{"formula": "low-density amorphous InGaZnO4 (5.53 g/cm³)", "case": "O atom (bonded to 2 Ga; 3.76 Å from the defect) at interstitial H (charge +1; as a hydroxyl; nearest metals In at 2.6 Å, In at 2.7 Å, Zn at 2.8 Å, Zn at 3.0 Å and In at 3.1 Å)", "xc": "HSE06 on r2SCAN geometries", "remark": "such values missed their lab check; a learned potential made the glass", "quadrupole coupling C_Q of ¹⁷O [MHz]": 5.05}